Computed values

According to r²SCAN, BiVO5 (C2/c) ((001)-plane biaxial strain: +1.5%, cell clamped out of plane) (remark: without LO-TO splitting) has a highest zone-center phonon of 891 cm-1.
At the PET-OMAD-S (machine-learned potential) level, ordered Mg0.6Hg0.4O (I4/mmm) (remark: without LO-TO splitting) shows a highest zone-center phonon of 584 cm-1.
At the MACE-MPA-0 (machine-learned potential) level, CrV4 (R-3m) (+2.25% [11-20]/[0001] shear strain) (remark: without LO-TO splitting) shows a highest zone-center phonon of 293 cm-1.
At the r²SCAN level, CuPS3 (P42/mnm) (at a pressure of 8 GPa) (remark: without LO-TO splitting) shows a highest zone-center phonon of 598 cm-1.
According to PBEsol, PbZn3Se2Te2 (R3m) (on the lattice of HgZn3Se2Te2) (remark: without LO-TO splitting) has a highest zone-center phonon of 227 cm-1.
At the r²SCAN level, ScNaSTe (Cc) (remark: without LO-TO splitting) shows a highest zone-center phonon of 312 cm-1.
According to r²SCAN+D3(BJ), PtSnHf2Se8 (P2/m) (remark: without LO-TO splitting) has a highest zone-center phonon of 246 cm-1.
According to MACE-MPA-0+D3(BJ) (machine-learned potential), IrLa6O12 (R-3) (+0.8% [0001] uniaxial strain) (remark: without LO-TO splitting) has a highest zone-center phonon of 583 cm-1.